First-principles data

MEAM (force field) run on CoCu [P-6m2], under 2 GPa finished: ΔH relative to P3m1 = 56.16 meV/atom